P-4m2 InGaAs2(112) [zincblende (110)] on Pnma LaYO3(100) | r2SCAN+rVV10 with HSE06 band edges | valence-band offset (film minus the substrate): 2.74 eV | conduction-band offset (film minus the substrate): -3.05 eV
Fm-3m HfO2(111) on F-43m BeSe(111)A, fit 2 | r2SCAN+rVV10 with HSE06 band edges | valence-band offset (film minus the substrate): -2.57 eV | conduction-band offset (film minus the substrate): -0.477 eV
tetragonal Cu2CdSnS4(001)/orthorhombic La3TaO7(100) | r2SCAN+rVV10 with HSE06 band edges | valence-band offset (film minus the substrate): 1.81 eV | conduction-band offset (film minus the substrate): -2.05 eV
cubic BAs(110)/monoclinic BiVO4(110) | r2SCAN+rVV10 with HSE06 band edges | valence-band offset (film minus the substrate): 2.06 eV | conduction-band offset (film minus the substrate): 0.678 eV
tetragonal ThOSe(001)/trigonal SnSe2(0001) | r2SCAN+rVV10 with HSE06 band edges | valence-band offset (film minus the substrate): 0.176 eV | conduction-band offset (film minus the substrate): 0.218 eV
P21/m ZrSe3(001) on Fm-3m NaCl(100) | r2SCAN+rVV10 with HSE06 band edges | valence-band offset (film minus the substrate): 1.87 eV | conduction-band offset (film minus the substrate): -3.87 eV
monoclinic Ta2O5(100)/orthorhombic Ca2Ga2O5(010) | r2SCAN+rVV10 with HSE06 band edges | valence-band offset (film minus the substrate): -0.322 eV | conduction-band offset (film minus the substrate): 0.360 eV
cubic ZnSe(110)/cubic Ag2O(110), fit 2 | r2SCAN+rVV10 with HSE06 band edges | valence-band offset (film minus the substrate): -0.239 eV | conduction-band offset (film minus the substrate): 1.07 eV
tetragonal ZrSiO4(100)/orthorhombic Ag2GeS3(010) | r2SCAN+rVV10 with HSE06 band edges | valence-band offset (film minus the substrate): -3.38 eV | conduction-band offset (film minus the substrate): 1.49 eV
P41212 SiO2(100) on F-43m InP(110) | r2SCAN+rVV10 with HSE06 band edges | valence-band offset (film minus the substrate): -2.99 eV | conduction-band offset (film minus the substrate): 3.18 eV
monoclinic AlNbO4(20-1)/tetragonal SnO2(101) | r2SCAN+rVV10 with HSE06 band edges | valence-band offset (film minus the substrate): 0.733 eV | conduction-band offset (film minus the substrate): 3.00 eV
orthorhombic YScO3(001)/cubic Cu3VSe4(110), fit 2 | r2SCAN+rVV10 with HSE06 band edges | valence-band offset (film minus the substrate): -1.81 eV | conduction-band offset (film minus the substrate): 2.79 eV
Fm-3m SnF3(110) on P63/mmc MoSe2(0001) | r2SCAN+rVV10 with HSE06 band edges | valence-band offset (film minus the substrate): -2.55 eV | conduction-band offset (film minus the substrate): 0.0215 eV
rhombohedral GaF3(01-12)/tetragonal SrO2(001) | r2SCAN+rVV10 with HSE06 band edges | valence-band offset (film minus the substrate): -6.78 eV | conduction-band offset (film minus the substrate): -3.72 eV
cubic KBr(110)/cubic CeO2(110), fit 2 | r2SCAN+rVV10 with HSE06 band edges | valence-band offset (film minus the substrate): -0.346 eV | conduction-band offset (film minus the substrate): 1.69 eV
cubic LaAlO3(110)/TiO2(110) [P42/mnm] | r2SCAN+rVV10 with HSE06 band edges | valence-band offset (film minus the substrate): -0.127 eV | conduction-band offset (film minus the substrate): 1.37 eV